First-principles data

With DFT-PBE, we obtain for WTe2 [Pmn21] (-1% uniaxial strain along [010]) a density of electronic states g(E) within roughly 0.4 eV on either side of the Fermi level of 0.271 states/eV per atom.
With DFT-r2SCAN, we obtain for the titanium vanadium oxide TiVO$_{4}$ [#26] (+2% biaxial strain in the (001) plane) a density of electronic states g(E) within roughly 0.4 eV on either side of the Fermi level of 0.127 states/eV per atom, a spin polarisation near the Fermi level of 98.18 % and a maximum atom-resolved spin moment of 1.074 μ_B.
With DFT (LDA), we obtain for Ag$_{6}$AsPO$_{8}$ [#195] a density of electronic states g(E) within roughly 0.4 eV on either side of the Fermi level of 0.073 states/eV per atom.
Calculations on intermetallic RuAl$_{2}$ [#59] with MS2 yield a density of electronic states g(E) within roughly 0.4 eV on either side of the Fermi level of 0.404 states/eV per atom.
Calculations on MgAl2 [Fmmm] with PBE+D3(BJ) yield a density of electronic states g(E) within roughly 0.4 eV on either side of the Fermi level of 0.392 states/eV per atom.
Calculations on the hafnium titanium tungsten nitride Hf$_{3}$Ti$_{2}$WN$_{6}$ [#6] with WC yield a density of electronic states g(E) within roughly 0.4 eV on either side of the Fermi level of 0.365 states/eV per atom.
Calculations on SnPbSi$_{4}$Ge$_{6}$ [#21] with DFT-PBE yield a density of electronic states g(E) within roughly 0.4 eV on either side of the Fermi level of 0.078 states/eV per atom.
Calculations on NbW$_{3}$S$_{7}$Se [#8] (+1% uniaxial strain along [100]) with vdW-DF2 yield a density of electronic states g(E) within roughly 0.4 eV on either side of the Fermi level of 0.238 states/eV per atom.
Calculations on the thallium mercury oxide TlHg$_{3}$O$_{2}$ [#51] with DFT-PBE yield a density of electronic states g(E) within roughly 0.4 eV on either side of the Fermi level of 0.118 states/eV per atom.
Calculations on Ga2B4N5P [P3m1] (on the lattice of Al2B4N5P) with rVV10 yield a density of electronic states g(E) within roughly 0.4 eV on either side of the Fermi level of 0.181 states/eV per atom.
Calculations on Ta$_{2}$W$_{2}$Ge$_{3}$Si$_{5}$ [#6] (+2.4% uniaxial strain along [001]) with DFT-r2SCAN yield a density of electronic states g(E) within roughly 0.4 eV on either side of the Fermi level of 0.248 states/eV per atom, a total energy per atom referenced to zero strain of 10.20 meV/atom and a uniaxial stress (+ tensile, − compressive) of 9.238 GPa.
Calculations on the hafnium tantalum carbide HfTa$_{2}$C$_{3}$ [#12] (+3% uniaxial strain along [010], other dimensions held) with DFT-PBE yield a density of electronic states g(E) within roughly 0.4 eV on either side of the Fermi level of 0.292 states/eV per atom, a total energy per atom referenced to zero strain of 17.12 meV/atom and a uniaxial stress (+ tensile, − compressive) of 15.48 GPa.
Calculations on the zirconium tantalum niobium nitride ZrTaNb$_{4}$N$_{6}$ [#12] with r2SCAN+rVV10 yield a density of electronic states g(E) within roughly 0.4 eV on either side of the Fermi level of 0.291 states/eV per atom.
With DFT (LDA), we obtain for MoSiC$_{2}$ [#46] a density of electronic states g(E) within roughly 0.4 eV on either side of the Fermi level of 0.488 states/eV per atom.
With PW91, we obtain for Ru6Ir [P-3m1] a density of electronic states g(E) within roughly 0.4 eV on either side of the Fermi level of 0.893 states/eV per atom.
Calculations on intermetallic Ru$_{5}$Ni [#164] with WC yield a density of electronic states g(E) within roughly 0.4 eV on either side of the Fermi level of 0.979 states/eV per atom.
Calculations on the copper tin antimonide Cu$_{12}$Sn$_{3}$Sb [#25] (+0.75% biaxial strain in the (001) plane) with DFT-PBE yield a density of electronic states g(E) within roughly 0.4 eV on either side of the Fermi level of 0.255 states/eV per atom and a ⟨σ$_{∥}$⟩ (tension positive) of 1.063 GPa.
With DFT-PBEsol, we obtain for Pd2PtCo3O6 [C2/m] (+1.5% biaxial strain in the (010) plane) a density of electronic states g(E) within roughly 0.4 eV on either side of the Fermi level of 0.337 states/eV per atom, a total energy per atom referenced to zero strain of 6.761 meV/atom and a ⟨σ$_{∥}$⟩ (tension positive) of 7.099 GPa.
With DFT (LDA), we obtain for ZrTi5N6 [C2/m] (+1.5% uniaxial strain along [100], other dimensions held) a density of electronic states g(E) within roughly 0.4 eV on either side of the Fermi level of 0.418 states/eV per atom.
With DFT-PBE, we obtain for the platinum bismuth selenide Pt$_{3}$Bi$_{2}$Se$_{2}$ [#199] (-1% uniaxial strain along [110]) a density of electronic states g(E) within roughly 0.4 eV on either side of the Fermi level of 0.277 states/eV per atom, a total energy per atom referenced to zero strain of 0.235 meV/atom and a uniaxial stress (+ tensile, − compressive) of -0.319 GPa.
Calculations on the titanium ruthenium oxide TiRu$_{3}$O$_{8}$ [#12] (-3% uniaxial strain along [001]) with DFT-PBE yield a density of electronic states g(E) within roughly 0.4 eV on either side of the Fermi level of 0.712 states/eV per atom.
Calculations on the chromium tungsten nitride CrWN$_{2}$ [#189] with DFT-PBE yield a density of electronic states g(E) within roughly 0.4 eV on either side of the Fermi level of 0.463 states/eV per atom, a spin polarisation near the Fermi level of 44.30 % and a maximum atom-resolved spin moment of 1.835 μ_B.
Calculations on Hf$_{3}$VCN$_{3}$ [#38] (no spin) with DFT (LDA) yield a density of electronic states g(E) within roughly 0.4 eV on either side of the Fermi level of 0.409 states/eV per atom.
Calculations on TaW$_{3}$S$_{4}$Se$_{4}$ [#156] (+2.4% shear strain between [1-100] and [11-20]) with PBE+D3(BJ) yield a density of electronic states g(E) within roughly 0.4 eV on either side of the Fermi level of 0.195 states/eV per atom, a total energy per atom referenced to zero strain of 2.787 meV/atom and a shear stress τ of 1.988 GPa.